Calculations on a (V_O + 2F) defect near the interface of Al$_2$O$_3$ with the In$_{0.5}$Ga$_{0.5}$As(110) substrate (0.3 Å into the amorphous Al2O3 from interface 1, the upper (110) face of In0.5Ga0.5As against Al2O3) with hybrid DFT (HSE06) (remark: one site in one model; shallow levels aren't counted) yield a charge state stable throughout the band gap of In$_{0.5}$Ga$_{0.5}$As of 0.00 e.